Calculated properties

A substitutional Sc impurity at the Si site complexed with a substitutional vanadium impurity at the Si site in 4H-carborundum (4H polytype, charge -1, spin 1/2, on the quasi-cubic site of Si and the quasi-cubic site of Si, about C1 symmetry, nucleus: Si with 4 C at 1.83 to 1.90 Å, 3.15 Å from the atom with the most spin) was studied in DD-PBE0 on HSE06 geometries, where its net spin on the atom (in its Voronoi cell) equals 0.007 electrons.
The (La_Hf + Nb_Hf) complex in monoclinic hafnium(IV) oxide (P21/c, no. 14) (charge -1, spin 1/2, about C1 symmetry, nucleus: Hf with 7 O at 2.05 to 2.23 Å, 3.38 Å from the atom with the most spin) was studied in PBEsol on HSE06 geometries, where its net spin on the atom (in its Voronoi cell) equals 0.009 electrons.
Within DD-PBE0 on HSE06 geometries, the point defect Re_i in Si (elemental silicon) (charge 0, spin 1/2, about D2 symmetry, nucleus: Si with 4 Si at 2.35 to 2.39 Å and 1 Re at 2.72 Å, 2.72 Å from the atom with the most spin, mean of 2 alike, the higher in axial coupling's size of 2 such) is found to have a net spin on the atom (in its Voronoi cell) of 0.012 electrons.
La on Hf's site next to W on Hf's site in HfZrO4 (Pc) (polar orthorhombic phase, Hf and Zr in alternate (001) planes, charge -1, spin 1, about C1 symmetry, nucleus: W with 7 O at 2.02 to 2.19 Å, part of the defect and with the most spin) was studied in DD-PBE0 on HSE06 geometries, where its net spin on the atom (in its Voronoi cell) equals 1.497 electrons.